W(CO)<sub>6</sub> on aminated monoclinic HfO<sub>2</sub>(001) bearing 3.8 nm⁻² bridging NH<sub>2</sub> and 3.8 nm⁻² bridging OH, coverage 0.95 per nm², reacted: WC6H2NO6 (with NH2 from the surface, on Hf) by RPBE-D3//r2SCAN+rVV10 (remark: not checked against measurements; the surface is metastable, as it has a lower form; other products may be lower) => reaction energy for chemisorption from the gas, with reaction at the surface (negative = exothermic) -0.49 eV
gaseous Y(NMe2)2(OH), name: bis(dimethylamido)(hydroxo)yttrium by ωB97M-V//ωB97X-D3(BJ) => energy change on structural relaxation of the cation after vertical ionization -0.62 eV, anion relaxation energy (E<sub>relaxed</sub> − E<sub>neutral</sub> geometry) -0.20 eV
amorphous In-Ga-Zn oxide (In:Ga:Zn = 1:3:6), O atom (bonded to 1 In, 1 Ga and 2 Zn; 3.72 Å from the defect) at interstitial H (charge -1; as a hydroxyl; nearest metals Zn at 2.3 Å, Zn at 2.5 Å, Ga at 2.6 Å, Ga at 2.6 Å and Zn at 2.7 Å) by r2SCAN (remark: such values missed their lab check; a learned potential made the glass; it may ionize in a larger cell; metals trap two of the electrons, and in HSE06 such forms are almost never as stable as charge +1) => ¹⁷O quadrupolar coupling constant C_Q 2.34 MHz, EFG asymmetry parameter η 0.81
monoclinic gallium oxide, O–Hf complex (O<sub>i</sub>–Hf<sub>Ga</sub>), most stable configuration of each charge state by HSE06 (remark: it may have changed its form; not checked against measurements) => defect level E(+1/-1) − E<sub>v</sub>, (001) biaxial strain of -2% 2.487 eV
sublimation 1/2 Li2(hmds)2(C5H10O)2(s) → LiC11H28NOSi2(g) (C5H10O has SMILES C1CCOCC1), molecular solid, P21/c, 4 f.u. per primitive cell by rev-vdW-DF2 (remark: this method missed its lab check on differences between like compounds; this functional's sublimation energies depend on the pseudopotentials) => sublimation energy at 0 K without ZPE 171.2 kJ mol⁻¹, heat of sublimation at 298 K (approximated as static energy − 2RT) 166.2 kJ mol⁻¹
a-HfO<sub>2</sub>-coated a-SiO<sub>2</sub>, Si atom (bonded to 1 H at 1.47 Å and 3 O at 1.60 to 1.64 Å; bonded to the added H; 1.3 Å into the amorphous SiO2 from the interface) at an O vacancy with added 2 H (charge 0; 0.6 Å into the amorphous HfO2 from the interface) in a stack by PBEsol ΔSCF on HSE06 geometries (remark: atoms' shifts narrowly missed their lab check; one small model of the interface; includes a wider rearrangement of the stack; the frozen core made Si's shifts 12% too large in test molecules) => Si 2p chemical shift relative to the same atom in the absence of the defect 0.07 eV, Si 2p binding-energy shift excluding final-state screening, vs. the same atom with no defect 0.24 eV, Si 2p ΔBE, final-state part (with defect minus without, same atom) -0.17 eV
trigonal divanadium nitride (P-31m, no. 162), Zn dissolved, rich limits from the elemental reference phases or the onset of spontaneous vacancy formation, neglecting secondary compound phases by r2SCAN (remark: this method missed its lab check; this route is in doubt) => equilibrium activation energy for diffusion by the V vacancy mechanism, relative to its most stable site (V-rich limit) 5.22 eV, activation energy for V-vacancy-mediated diffusion at equilibrium under N-rich conditions, referenced to the most stable site 3.58 eV
reaction ScI3* + Al* → ScI2* + AlI* on Al/Sc-terminated Al3Sc(111) precovered with 16.4 Al per nm², A = 1.16 nm² by RPBE//rev-vdW-DF2 (remark: the surface itself rearranges) => transition-state energy relative to that on the clean surface, both referenced to the gas phase 0.33 eV
initially bare Ru(10-10), after adsorbing 6.5 Br per nm², reaction Br(g) → Br(surface), 0.92 nm² cell by RPBE//r2SCAN+rVV10 (remark: r2SCAN+rVV10 missed its lab check; r2SCAN+rVV10's magnetism here may be an artefact) => mean ΔE<sub>rxn</sub> from zero up to this coverage -2.85 eV
Cl loss from NbCl<sub>5</sub>* to give NbCl<sub>4</sub>* and Cl* on the Si-terminated (10-12) facet of NbSi<sub>2</sub> already carrying 16.9 Nb adatoms per nm², A = 1.53 nm² by harmonic transition-state theory on rev-vdW-DF2 (remark: this method missed its lab check on clean surfaces' barriers; the surface itself rearranges; counts from the reactant's rearranged layer; the top may be too high, as its layer is in a higher form than the reactant's; the layer is metastable; only an estimate, as no saddle converged; may be too fast, as any rise to the separated fragments isn't counted) => log10 of the reaction probability per gas-surface collision at 300 °C 0.0
initially bare GaN(10-10), after replacing 2 N by 3 O at 4.1 places per nm², cell area 0.99 nm² by HSE06//r2SCAN+rVV10 => valence band maximum of the slab's upper half relative to vacuum -7.56 eV, CBM of the slab's upper half vs. vacuum -4.77 eV
interstitial O near the interface of amorphous HfO2 on amorphous In2O3, 2.4 Å into the amorphous HfO2 from interface 1, bonded to 1 Hf + 2 O at charge +2, bonded to 2 Hf + 2 In at charge -2 by HISS (remark: one site in one model; the defect moves or rebonds away from this site; the same calculation in HSE06 missed its lab check) => defect effective U parameter centered on charge state 0 1.55 eV, defect effective U parameter centered on charge state -1 -1.29 eV
h-BN (P63/mmc), C on N's site next to a vacancy of B, at the measured lattice, charge -1, spin 1/2, about C1 symmetry, nucleus: B with 3 N at 1.42 to 1.47 Å, 2.4 Å from the atom with the most spin by HSE06 (remark: a lower, rearranged state exists) => C<sub>Q</sub>(¹¹B) 3.69 MHz, EFG asymmetry parameter η 0.05, Voronoi spin population of the atom 0.029 electrons, l = 0 projected spin population in the atom's PAW sphere 0.001 electrons, site-projected net spin of p character (PAW sphere) 0.018 electrons
titanium–oxygen bond rupture by the combined action of HF and H<sub>3</sub>O⁺ in water for the TiF<sub>3</sub>–OSi(OH)<sub>3</sub> cluster representing titanium silicate, 3 additional explicit water molecules, 1 M preassociated etchant, incoming ligand binds to the metal first by r2SCAN-D4/SMD//B3LYP-D4 (remark: this method missed its lab check; includes the metal's uptake of water; the metal may hold too few waters; forms with a further bridge, which can be much lower, were left out) => Gibbs energy change ΔG for forming the prereaction complex from the separated reactants at 25 °C -10.7 kJ mol⁻¹, ΔG‡(TS1) vs. separated reactants (Ti–F formation + H transfer, 25 °C) 6.1 kJ mol⁻¹, relative free energy ΔG of IM1 at 25 °C (bond still intact, new ligand other than water at the metal centre, separated reactants taken as zero) -31.4 kJ mol⁻¹, TS2 free energy referenced to the free reactants (H-transfer step, T = 25 °C) -30.0 kJ mol⁻¹, G(INT2) − G(separated reactants) at 25 °C (bond intact, new non-aqua ligand on the metal) -33.5 kJ mol⁻¹, Gibbs free energy of TS3 (Ti-O bond cleavage) relative to the separated reactants at 25 °C -2.1 kJ mol⁻¹
β-Si<sub>3</sub>N<sub>4</sub>(0001) with NH<sub>2</sub> at 6.0 × 10¹⁴ cm⁻² and NH at 6.0 × 10¹⁴ cm⁻², reaction Si-N-H* + BCl3 → Si-N-BCl2* + HCl (next cycle's ligand exchange; following N-H* + SiCl4 → N-SiCl3* + HCl and then N-SiCl3* + NH3 → N-SiCl2(NH2)* + HCl and then N-SiCl2(NH2)* + NH3 → N-SiCl(NH2)2* + HCl and then N-SiCl(NH2)2* + NH3 → N-Si(NH2)3* + HCl; the grafted Si is bonded to one NH of the surface), simulation cell of area 1.50 nm² by HSE06-D3(BJ)//r2SCAN+rVV10 with a ωB97M-V cluster correction (remark: not checked against measurements) => energy change on reactant adsorption (adsorbed minus separated) -1.84 eV, ΔE<sub>rxn</sub> (separated reactants → separated products) -0.71 eV, pre-desorption reaction energy E<sub>rxn</sub> (vs. separated reactants) -0.95 eV, energy cost of releasing the product molecule from the surface into the gas phase 0.24 eV
initially bare HfN(100), after adsorbing 19.6 F per nm², 0.81 nm² cell by r2SCAN+rVV10 (remark: a rebuilt layer, which a real surface needn't reach; the slab may be too thin) => work function 7.14 eV, Δφ vs. the unmodified surface 4.69 eV
ZrO<sub>2</sub>:Lu (Pca2₁, 6.25% cation-site substitution, 1.56% of O sites vacant for charge balance), film constrained in plane to the (111) net of the polar phase, biaxially strained by +2%, own lowest-energy orientation, alloy modeled by one Zr<sub>30</sub>Lu<sub>2</sub>O<sub>63</sub> SQS by HSE06 on r2SCAN+rVV10 geometries (remark: not checked against measurements) => HOMO energy relative to the polar Pca2_1 film, anion-aligned 0.00 eV, CBM position referenced to the CBM of the polar Pca21 film, using anion alignment 0.00 eV
gaseous Sn(hmds)(OH), name: (bis(trimethylsilyl)amido)(hydroxo)tin by G0W0@ωB97X-D3(BJ)//ωB97X-D3(BJ) (remark: not checked against measurements) => ionization energy of occupied level 2, counted from the highest, degenerate levels grouped 9.1 eV, ionization energy of occupied level 3, counted from the highest, degenerate levels grouped 10.5 eV, ionization energy of occupied level 4, counted from the highest, degenerate levels grouped 10.6 eV, ionization energy of occupied level 5, counted from the highest, degenerate levels grouped 11.0 eV, ionization energy of occupied level 6, counted from the highest, degenerate levels grouped 11.4 eV, ionization energy of occupied level 7, counted from the highest, degenerate levels grouped 11.6 eV
HZO (Pc, no. 7), vacancy–Mg complex (VO–MgHf), polar orthorhombic phase, Hf and Zr in alternate (001) planes, charge +1, spin 1/2, on the O site with 2 Hf and 1 Zr at a mean 2.11 Å, about C1 symmetry, nucleus: O with 2 Hf at 2.15 to 2.22 Å and 2 Zr at 2.20 to 2.22 Å, 2.73 Å from the atom with the most spin by HSE06 (remark: this charge is never the stable one) => site-projected net spin of p character (PAW sphere) 0.018 electrons
Cl-substituted SrO-terminated tetragonal SrTiO<sub>3</sub>(001), initially bare, with 2.5 O per nm² each swapped for 2 Cl, cell area 1.21 nm² by HSE06//r2SCAN+rVV10 (remark: a rebuilt layer, which a real surface needn't reach) => valence band maximum of the slab's upper half relative to vacuum -7.58 eV, CBM of the slab's upper half vs. vacuum -3.82 eV
diamond cubic silicon, Cr–Zn complex (Cr<sub>i</sub>–Zn<sub>Si</sub>), charge 0, spin 2, about Cs symmetry, nucleus: Si with 4 Si at 2.33 to 2.36 Å, 4.88 Å from the atom with the most spin by r2SCAN on HSE06 geometries (remark: the isotropic part lacks core polarization) => Si-29 contact hyperfine constant -11.1 MHz, axial spin-dipolar term b of the ²⁹Si A-tensor (A∥ = a<sub>iso</sub> + 2b) -0.84 MHz
amorphous ternary oxide containing gallium and zinc in a mole ratio of 1 to 2, Ga atom (neighbours O at 1.89, 1.96, 1.98 and 2.08 Å; H at 1.63 Å; nearest metal Ga at 2.96 Å; 1.63 Å from the defect) at an O vacancy with one H 3.9 Å away (charge -1; as H on metal; the missing O was bonded to 1 Ga and 3 Zn; the metals nearest to the vacant site are Zn at 1.5 Å, Zn at 1.6 Å, Zn at 1.8 Å, Zn at 2.0 Å and Zn at 3.3 Å) by HSE06 ΔSCF on r2SCAN geometries (remark: not checked against measurements; a learned potential made the glass; metals trap two of the electrons, and in HSE06 such forms are almost never as stable as charge +1; without the cell's charged background, about 0.2 eV higher per unit of positive charge) => Ga 2p binding energy relative to the average for gallium in the defect-free film 0.02 eV
polar orthorhombic (Pca21) HfO2 with Y on 12.5% of the cation sites and compensating vacancies on 3.12% of the O sites, with the dopants filling adjacent cation planes in turn, normal to the polar phase's b axis, stress-free, Hf28Y4O62 cell, uniform polarization reversal with the polar and spacer layers swapping roles by r2SCAN+rVV10 => V‡ per cation site 33.78 Å^3, calculated bandgap energy (at the transition state) 4.3 eV
SiBrCH3 adsorbed on Si-terminated ZrSi2(021) (axes c < a < b) by optB88-vdW//rev-vdW-DF2 (remark: the same calculation in rev-vdW-DF2 missed its lab check) => formation energy ΔE<sub>f</sub> with respect to gaseous CH<sub>4</sub>, SiH<sub>4</sub>, HBr and H<sub>2</sub> -1.54 eV
cubic cadmium telluride, Mo atom occupying a Cd lattice site (MoCd) by DD-RSH-CAM => most positive stable charge state 2 e, lower limit of the stable charge states -1 e
SiH<sub>2</sub>I<sub>2</sub>/CoSi(100) (Co/Si termination, acac precoverage 2.6 × 10¹⁴ cm⁻²), 1.56 nm² cell, acac: acetylacetonate by rev-vdW-DF2 (remark: it may split as it lands) => d<sub>min</sub>(I–Co), adsorbate I to surface Co 2.58 Å, d<sub>min</sub>(Si–Co), adsorbate Si to surface Co 2.21 Å, shortest bond between an Si atom of the adsorbate and an Si atom of the surface 2.74 Å, d<sub>min</sub>(H–Co), adsorbate H to surface Co 1.55 Å, longest intra-adsorbate I-Si bond length 2.71 Å, longest intra-adsorbate Si-H bond length 1.82 Å
As_Ga in free-standing monolayer GaS by HSE06 (remark: such sites, shapes and spins missed their lab check) => net magnetic moment from spin at q = +2 0.0 Bohr magnetons, nearest-neighbour As–S distance in charge state +2 2.25 Å, Q<sub>B</sub>(As) at q = +2 0.76 e, net magnetic moment from spin at q = +1 1 Bohr magnetons, nearest-neighbour As–S distance in charge state +1 2.26 Å, Q<sub>B</sub>(As) at q = +1 0.52 e
BAs (F-43m) with C on 1.56% of the As sites (5.7×10²⁰ cm⁻³), periodic array of neutral dopants, at the undoped r2SCAN lattice, no spin-orbit coupling by HSE06 on r2SCAN geometries (remark: not checked against measurements) => distance of the Fermi level below the top of the valence band when as many holes are added to the undoped host's rigid bands 0.248 eV, DOS at the Fermi level in the rigid-band approximation (undoped host, same hole density) 3.6e+21 per eV per cm³
clean aluminum (111) surface, ordered monolayer of the phosphonic acid C6H7O3P (R-PO(OH)2 → RPO3H* + ½ H2, R = phenyl), molecular coverage 4.15 nm⁻², 2 per periodic cell by BEEF-vdW on rev-vdW-DF2 geometries (remark: not checked against measurements) => work function of the bare surface 4.27 eV
amorphous In-Ga-Zn oxide (In:Ga:Zn = 2:1:1), metal with a share of the trapped electrons at an O vacancy holding one H (charge -1; with two electrons trapped on metals) by LAK on r2SCAN geometries (remark: such values missed their lab check; a learned potential made the glass; most sites may ionize in a larger cell; some sites aren't minima in HSE06; some sites include a lasting rearrangement of the glass; most sites are probably less stable than at charge +1) => absolute ⁷¹Ga C_Q (highest of 21 sites where that metal is Ga) 39.8 MHz, 1σ dispersion of the absolute quadrupole coupling constant C_Q of gallium-71 over 21 sites occupied by gallium 6.6 MHz, mean absolute quadrupolar coupling constant C_Q (e²qQ/h) of ⁷¹Ga over the 16 sites with 3 O neighbours 22.0 MHz, mean absolute quadrupolar coupling constant C_Q (e²qQ/h) of ⁷¹Ga over the 3 sites with 4 O neighbours 18.7 MHz
HfSSe/SnS<sub>2</sub> heterobilayer (top/bottom) in AbC/CaB stacking, upper layer Se-Hf-S bottom to top, site letters run upward, cations lowercase and anions uppercase, layers constrained to equal in-plane lattice constants by HSE06-D3(BJ) on r2SCAN+rVV10 geometries (remark: not checked against measurements; sensitive to the layer spacing, which this method didn't relax) => total energy relative to the AbC AbC-stacked bilayer 124.33 meV per unit cell
YAG (Y3Al5O12) (Ia-3d), Pd on Y's site by G0W0@r2SCAN + r2SCAN relaxation energies (remark: less sure for a partly filled d or f shell; the host's gap may be too narrow; not converged with the cell's size; not checked against measurements) => E(+1/0) - E<sub>VBM</sub> 1.83 eV